At the r2SCAN+rVV10 level, the reaction [C7H17NO2Si]H* + MoCl5 → [C7H17NO2Si]MoCl4* + HCl at a full inhibitor layer of (3-aminopropyl)triethoxysilane (bound by APTES + H* → SiC7H18NO2* + C2H6O; 1.4 per nm²), less one molecule per cell, on amorphous SiO2 with 4.1 OH per nm² (1.45 nm² cell) (remark: an unconfirmed saddle; one patch of a glass that a learned potential made; the slab has a lower form) shows a transition-state Bader charge of the reacting N atom of -1.17 e, a transition-state Bader charge of the reacting H atom of 0.40 e, a transition-state Bader charge of the reacting Mo atom of 2.14 e and a transition-state Bader charge of the reacting Cl atom of -0.43 e.
At the ωB97X-D3(BJ) level, gaseous FeH2(CO)2 (name: dicarbonyldihydridoiron) shows a center-to-ligand Fe-H separation of 1.583 Å, a center-to-ligand Fe-C separation of 1.837 Å, a θ(C–Fe–C) of 180 degrees, a θ(C–Fe–H) of 90 degrees and a θ(H–Fe–H) of 180 degrees.
At the HSE06 level, N on O's site in rutile SnO2 in P42/mnm (charge 0, spin 1/2, about C2v symmetry, nucleus: O with 3 Sn at 2.05 to 2.08 Å, 3.21 Å from the atom with the most spin, mean of 2 alike) shows a ¹⁷O isotropic hyperfine coupling constant of 2.28 MHz, a ¹⁷O dipolar hyperfine coupling T (A∥ = a<sub>iso</sub> + 2T) of 0.26 MHz, a ¹⁷O quadrupole coupling constant of 6.46 MHz, an EFG asymmetry (V<sub>xx</sub> − V<sub>yy</sub>)/V<sub>zz</sub> of 0.21, an integrated spin magnetization in the atom's Voronoi volume of -0.003 electrons and a PAW-sphere p spin population of the atom of -0.002 electrons.
At the HSE06 level, a Ge vacancy (VGe) in zincblende SiGe (an ordered alloy, charge -3, spin 1/2, about C2v symmetry, nucleus: Si with 4 Ge at 2.40 to 2.43 Å, 4.32 Å from the atom with the most spin, mean of 4 alike) (remark: a lower, rearranged state exists; the state is in doubt; the isotropic part lacks core polarization) shows a ²⁹Si isotropic hyperfine coupling constant of -14.2 MHz and a ²⁹Si dipolar hyperfine coupling T (A∥ = a<sub>iso</sub> + 2T) of -2.19 MHz.
According to LDA, the anatase polymorph of TiO<sub>2</sub> with 1 Al and 1 Sb incorporated substitutionally at Ti sites for every 16 formula units (lowest arrangement found, stress-free, space group Pmm2, the ideal anatase cell's axes a ≤ b, single domain at 0 K and fixed strain) (remark: the same calculation in r2SCAN+rVV10 missed its lab check) has an orientationally averaged static dielectric constant of 35.9, a static dielectric constant ε<sub>0</sub> in the a direction of 41.5, a static permittivity ε<sub>b</sub> of 43.6 and an ε<sub>c</sub>(0) of 22.6.
At the r2SCAN-D4//ωB97X-D3(BJ) level, the gas-phase dissociative ionization e⁻ + Zn(CH2SiMe3)Cl → ZnCl⁺ + CH2SiMe3 + 2 e⁻ (remark: not checked against measurements) shows a minimum energy thermochemically required for the reaction at 0 K of 12.19 eV.
According to B2GP-PLYP-D3(BJ)//ωB97X-D3(BJ), dissociative electron attachment to gas-phase Sc(SiH<sub>3</sub>)<sub>3</sub> producing Sc(SiH<sub>3</sub>)<sub>2</sub>⁻ and SiH<sub>3</sub> (remark: not checked against measurements; a ground state's spin is unsure) has a minimum energy thermochemically required for the reaction at 0 K of 0.91 eV.
According to RPBE//rev-vdW-DF2, the reaction Mo(CH3NCH2)(N(CH3)2)* → Mo(N(CH3)2)* + CH3NCH2* on Si-terminated Mo3Si(110) has an activation energy (E<sub>a</sub>) relative to the adsorbed reactant state of 0.97 eV.
According to optB88-vdW//rev-vdW-DF2, CCHCC(a) → CHC(a) + C2(a), IrAl(110), Al/Ir termination (remark: the same calculation in rev-vdW-DF2 missed its lab check) has an activation energy (E<sub>a</sub>) relative to the adsorbed reactant state of 1.13 eV.
At the optB88-vdW//rev-vdW-DF2 level, W(CH<sub>3</sub>)(ads) on W(110) (remark: the same calculation in rev-vdW-DF2 missed its lab check) shows a ΔE<sub>f</sub> (vs. W(s), CH<sub>4</sub>(g), H<sub>2</sub>(g)) of 1.31 eV.
According to HSE06, substitutional Nb on the Hf site (NbHf) in baddeleyite-type hafnium oxide (remark: this method missed its lab check) has a highest stable defect charge state of 1 e and a lowest stable charge state of -1 e.
According to HSE06, YAu<sub>2</sub> in I4/mmm, no. 139 (remark: not checked against measurements) has a total Fermi surface area, summed over both spins of 18.4 Å⁻², a v<sub>F</sub> (Fermi-surface average) of 8.76 ×10⁵ m/s and a DOS at E<sub>F</sub> of 0.294 states/(eV atom).
At the RPBE ΔSCF on r2SCAN+rVV10 geometries level, a surface O atom (bonded to 3 Mo, and to Mg of the adsorbate; 0.1 Å above the adsorbate-free surface's top heavy atom; one of 2 alike) beside intact adsorbed MgCp2 on Mo(110) with one threefold-site O atom per two top-layer Mo atoms (2×1 periodicity) (θ = 0.89 nm⁻²) (remark: its lab check passed, but had no case like this; partly dissociated, with a bond stretched by over 18%) shows an O 1s binding energy (referenced to the Fermi level, calibrated to one measured line) of 530.41 eV.
At the r2SCAN+rVV10//rev-vdW-DF2 level, CH<sub>3</sub>CH(CH<sub>3</sub>)NCCH<sub>2</sub> adsorbed on the Ni/Si-terminated NiSi(111) surface (remark: the same calculation in rev-vdW-DF2 missed its lab check) shows an energy of adsorption (negative = exothermic) of -3.00 eV and a formation energy (gas-phase references: CH<sub>4</sub>, NH<sub>3</sub>, H<sub>2</sub>) of 3.89 eV.
At the r²SCAN level, B bound to a monovacancy in Ir (iridium) in Fm-3m, no. 225 (exposed to B<sub>2</sub>H<sub>6</sub> and H<sub>2</sub> at 1 bar each, equilibrium vacancy population, compound formation suppressed) (remark: not checked against measurements) shows a common logarithm of the equilibrium B-to-host atom ratio in solid solution at 100 °C of -12.7 and a common logarithm of the equilibrium B-to-host atom ratio in solid solution at 400 °C of -4.3.
At the r2SCAN-D4//ωB97X-D3(BJ) level, gas-phase silyl group transfer between HfI<sub>4</sub> and Si<sub>2</sub>H<sub>6</sub> producing Hf(SiH<sub>3</sub>)I<sub>3</sub> and SiH<sub>3</sub>I (remark: not checked against measurements) shows a H(TS) − H(separated reactants) at 298 K on the singlet (S = 0) surface of 140.3 kJ mol⁻¹.
According to r2SCAN-D4//ωB97X-D3(BJ), the electron-attachment-induced cleavage of vapor-phase GeCl(OH)<sub>2</sub> into neutral Ge(OH)<sub>2</sub> and the atomic chlorine anion (remark: not checked against measurements) has a minimum energy thermochemically required for the reaction at 0 K of -1.50 eV.
According to HSE06, an As–H defect pair (As<sub>Ge</sub>–H<sub>i</sub>) in Ge (germanium) (minimum-energy configuration at every charge state) has a lowest principal value of the force dipole tensor at defect charge q = 0 (positive when it dilates the crystal) of 1.5 eV, a P<sub>2</sub> (q = 0), elastic dipole tensor eigenvalue with P<sub>1</sub> ≤ P<sub>2</sub> ≤ P<sub>3</sub> (positive for expansion) of 1.5 eV and a maximum eigenvalue of the elastic dipole tensor P<sub>ij</sub> for q = 0 (positive = expansive) of 5.4 eV.
At the r²SCAN level, InSb in F-43m (in tension along [110], other stresses relaxed) shows an elastic strain energy per atom under a tensile strain of 1% of 0.6 meV per atom, an elastic strain energy per atom under a tensile strain of 2.5% of 4.0 meV per atom, an elastic strain energy per atom under a tensile strain of 5% of 15.2 meV per atom, an elastic strain energy per atom under a tensile strain of 7.5% of 32.5 meV per atom, an elastic strain energy per atom under a tensile strain of 10% of 54.9 meV per atom and an elastic strain energy per atom under a tensile strain of 12.5% of 81.2 meV per atom.
According to ωB97X-D3(BJ), gaseous Cr(acac)3⁺ (triplet, cation of: tris(acetylacetonato)chromium) (remark: a ground state's spin is unsure) has a zero-point energy of 9.300 eV.
At the r2SCAN+rVV10 level, HfCl4 adsorbed on a full inhibitor layer of CF3COOH (bound by CF3COOH → C2O2F3* + ½ H2; 6.3 per nm²), less one molecule per cell, on clean Ru(0001) surface (1.57 nm² surface unit cell) shows a nearest-neighbour distance from the molecule's Cl to inhibitor F of 3.27 Å, a height of the precursor's Hf relative to the undisturbed layer's topmost non-H atom of 3.4 Å and a net QTAIM (Bader) charge of the adsorbed species of 0.03 e.
At the transition-state theory on r2SCAN+rVV10 level, the reaction Hf(OtBu)4 → Hf(OtBu)3* + OtBu* (Hf(OtBu)4 = tetrakis(tert-butoxo)hafnium) at a full inhibitor layer of butylphosphonic acid (bound by BuPO3H2 → PC4H10O3* + ½ H2; 5.4 per nm²), less one molecule per cell, on clean Cu(111) surface (1.48 nm² surface unit cell, gas-phase pressure of 10 Pa) (remark: not checked against measurements; a surface atom is drawn up, over an unknown barrier; from a constrained structure, not a true saddle; the final products' energy is unknown; the inhibitors move aside, over an unknown barrier; the reference layer relaxed to a lower form; with estimated vibrations) shows a log10(r<sub>net</sub> / s⁻¹) per site at 150 °C, competing reactions neglected of -41.1, a log10(r<sub>net</sub> / s⁻¹) per site at 250 °C, competing reactions neglected of -34.1 and a log10(r<sub>net</sub> / s⁻¹) per site at 350 °C, competing reactions neglected of -29.3.
According to r²SCAN, antipolar o-HfO<sub>2</sub> (Pbca) with 6.25% Er cation substitution compensated by 1.56% vacancies on the O sublattice (0 GPa, Hf<sub>30</sub>Er<sub>2</sub>O<sub>63</sub> quasirandom supercell, single configuration) (remark: not checked against measurements) has an energy referenced to the polar Pca21 structure of -12.5 meV per formula unit.
According to collision theory for hard spheres 5 Å across, the abstraction NbBr<sub>5</sub>(g) + SiCl<sub>3</sub>(g) → NbBr<sub>4</sub>(g) + SiBrCl<sub>3</sub>(g) (remark: not checked against measurements; no saddle was found, and the real rate may be far lower) has a log10 of the upper-bound bimolecular rate constant in cm³/(molecule·s) at 100 °C (high-pressure limit) of -9.7, a log10 of the upper-bound bimolecular rate constant in cm³/(molecule·s) at 200 °C (high-pressure limit) of -9.6, a log10 of the upper-bound bimolecular rate constant in cm³/(molecule·s) at 300 °C (high-pressure limit) of -9.6 and a log10 of the upper-bound bimolecular rate constant in cm³/(molecule·s) at 400 °C (high-pressure limit) of -9.5.
According to r2SCAN-D4//ωB97X-D3(BJ), the gas-phase dissociative ionization e⁻ + WCl5(NHMe2) → WCl4(NHMe2) + Cl⁺ + 2 e⁻ (remark: not checked against measurements) has a minimum energy thermochemically required for the reaction at 0 K of 15.96 eV.
At the LAK on r2SCAN geometries level, an H on metal at an O vacancy holding one H (charge +1) in low-density non-crystalline InGaZnO<sub>4</sub> (mass density 4.75 g/cm³) (remark: such values missed their lab check, which had only other elements; a learned potential made the glass; some sites include a lasting rearrangement of the glass) shows a mean magnitude of the ²H quadrupolar coupling constant C_Q over 23 sites of 0.060 MHz, a min. absolute ²H QCC (C_Q, 23 sites) of 0.030 MHz, a max abs(C_Q) for ²H over 23 sites of 0.085 MHz, a site-to-site variation in the absolute ²H quadrupole coupling constant C_Q (1σ, 23 sites) of 0.015 MHz, a size of the quadrupole coupling C_Q of ²H (mean over the 7 sites where it's bonded to 1 In and 1 Ga) of 0.068 MHz and a size of the quadrupole coupling C_Q of ²H (mean over the 3 sites where it's bonded to 1 In and 1 Zn) of 0.059 MHz.
At the r²SCAN level, HfO<sub>2</sub> (polar orthorhombic, No. 29) doped with Nb on 6.25% of cation sites and N on 3.12% of anion sites (0 GPa, one Hf<sub>30</sub>Nb<sub>2</sub>O<sub>62</sub>N<sub>2</sub> quasirandom supercell, spatially uniform +P to −P switching, tetragonal pathway) (remark: not checked against measurements; the tetragonal structure is distorted) shows a ΔE<sub>sw</sub> (switching barrier) of 72.5 meV per formula unit, an energy of the switched state relative to the initial state, with the dopant sites unchanged of -2.1 meV per formula unit and a spontaneous polarization P<sub>s</sub> (half the switched charge along c) of 51.4 μC cm⁻².
At the one-shot HSE06 on r2SCAN+rVV10 orbitals and geometries level, a t-ZrO<sub>2</sub> (101) slab in vacuum (P42/nmc, 5 cation layers) (bare slab, Miller indices for a 3.6 × 3.6 × 5.2 Å cell) (remark: not checked against measurements; the k-mesh can miss a band edge) shows an IP (average of both sides) of 7.89 eV, a depth of the conduction band minimum below the vacuum level, averaged over both faces of 2.44 eV and a computed band gap (counting any surface states) of 5.45 eV.
At the HSE06 level, substitutional La_Hf in a W(110)/m-HfO<sub>2</sub>(010)/W(110) stack with 5.6 excess O atoms per nm² (2.7 Å from the outermost electrode plane at interface 1, site bonded to 6 O, 9.4×10¹³ cm⁻²) (remark: one site in one model; another form of the defect shifts it differently; only its sign was checked against measurements) shows an electron barrier shift (positive for an increase in effective work function) of 0.30 eV.
According to r2SCAN+rVV10, the reaction Si-N + H2O → Si-OH + H-N of one molecule with one Si-N bond in hydrogenated amorphous silicon carbonitride (SiCN:H) with 39% H (modelled as Si36N22C28H54) (lowest found in a search over such bonds) (remark: barely checked against measurements; the glass is a bond-switching model; probably about 0.2 eV too low, to judge by coupled cluster on molecules) has a ΔE‡ (relative to the separated gas molecule and glass) of 0.35 eV.
At the ωB97M-V/SMD//B3LYP-D4 level, the aqueous cleavage of the B-O bond of [B(OH)F2-OSiH3]⁻ (a cluster model of borosilicate glass) by F⁻ (3 more waters included explicitly, 1 mol dm⁻³ etchant, proceeds dissociatively) (remark: this method missed its lab check; continuum solvation is poor at so high a charge) shows an in vacuo electronic energy contribution to the free energy of activation at 25 °C of 280.2 kJ mol⁻¹, a ΔΔG‡_solv (continuum model, 25 °C) of -212.5 kJ mol⁻¹, a ZPE part of the Gibbs barrier (25 °C) of 9.1 kJ mol⁻¹, a thermal enthalpy contribution to ΔG‡ at 25 °C of -1.8 kJ mol⁻¹ and a −TΔ‡S (25 °C) of 55.9 kJ mol⁻¹.
According to r2SCAN+rVV10, isolated Ru atom on substrate-free 1H-WS<sub>2</sub> single layer with a through-thickness S divacancy, one S atom missing from each face at the same lateral site (remark: this method missed its lab check; the saddle is unconfirmed) has a penetration transition-state energy vs. free atom of -1.22 eV, a saddle-point energy for Ru permeation through the sheet, relative to bulk Ru of 5.46 eV and an E<sub>TS</sub> for penetration vs. adatom on the pristine sheet of 1.31 eV.